GAM run on orthorhombic TaZr₂W₂Mo (Amm2) finished: volume = 18.1 Å3/atom
DFT-PBEsol run on hexagonal FrScTe₂ (P6₃/mmc) finished: electron effective mass m* = 0.52 m₀
MS-PBEl run on triclinic AlPS₃Se (P1), biaxial ε∥ = -0.8%, (001) plane finished: volume = 25.1 Å3/atom
DFT-r2SCAN run on orthorhombic Ba₂CuO₃ (Immm), ε_[001] = -0.5%, uniaxial finished: lattice constant a = 3.808 Å, lattice parameter b = 4.122 Å, unit cell dimension c = 12.99 Å, mass density = 6.292 g/cm^3, mean distance to the closest neighbouring atom = 2.192 Å, minimum first-shell distance around Cu = 1.909 Å
DFT-HSE06 run on rhombohedral BaSbO₃ (R3̄), biaxial ε∥ = -2.25%, (112̄0) plane finished: volume = 14.8 Å3/atom
PET-OMat-S (machine-learned potential) run on monoclinic Cu₂CdSiSTe₂Se (Cm) finished: bulk modulus K = 54 GPa
DFT-r2SCAN run on orthorhombic NbWV₂Si₄ (Pmm2), in the unit cell of NbWTi₂Si₄ finished: mean distance to the closest neighbouring atom = 2.588 Å, average V-site bond length (12 nearest neighbors) = 2.763 Å
r2SCANh run on rhombohedral ordered Hg₀.₂₅Zn₀.₇₅Se₀.₂₅Te₀.₇₅ (R3m), pressure: 2 GPa finished: calculated E_gap = 0.84 eV
AK13 run on monoclinic WMo₂S₄Te₂ (Cm), ε_[010] = +1%, uniaxial finished: calculated E_gap = 0.95 eV
DFT-r2SCAN run on RuSi (R-3m) finished: volume = 12.4 Å3/atom
DFT-r2SCAN run on hexagonal CrRh₃ (P6₃/mmc) finished: lowest optical-branch frequency at the BZ center (negative for an imaginary mode) = 99.29 cm^-1
DFT-HSE06 run on tetragonal InSc₂Zr (P4/mmm) finished: calculated E_gap = 0.00 eV
DFT-PBEsol run on tetragonal ordered MgIn₀.₅Ga₀.₅ (P4/mmm) (remark: doubtful) finished: Fermi-surface average of vF = 10.50 10⁵ m/s
DFT-PBEsol run on trigonal Ag₂SnF₆ (P3̄1m), in the unit cell of Na₂SnF₆ finished: lowest optical-branch frequency at the BZ center (negative for an imaginary mode) = -56.86 cm^-1
PET-OMAD-S (machine-learned potential) run on monoclinic YIn₂AlN₄ (Pm) finished: arithmetic mean of the Voigt and Reuss shear moduli = 47.79 GPa, isotropic Young's modulus in the Voigt–Reuss–Hill (VRH) scheme = 128.4 GPa, ν_VRH = 0.344, polycrystalline longitudinal elastic wave velocity vl = 5.925 km/s, transverse sound velocity vt of the polycrystalline aggregate = 2.891 km/s, ΘD (elastic) = 395.8 K
DFT-PBEsol run on cubic MgYAuGa (F4̄3m) (remark: without LO-TO splitting) finished: ω_max(Γ) = 215 cm^-1